Calculated properties

a free-standing (101) film of 5 cation layers cut from tetragonal (P42/nmc) HfO2, indexed on a 3.6 × 3.6 × 5.2 Å cell, with 1 × (O replaced by 2 Cl) on each face per 45 Å² cell; r²SCAN+rVV10 (remark: not checked against measurements; the k-mesh can miss a band edge); E_vac − E_CBM(bulk) averaged over both faces 3.51 eV
slab model of the monoclinic ZrO2 (011) surface (P21/c, free-standing, 8 cation layers), with 1 × (O added as a peroxide) on each face per 38 Å² cell; r²SCAN+rVV10 (remark: not checked against measurements; the k-mesh can miss a band edge); E_vac − E_CBM(bulk) averaged over both faces 3.10 eV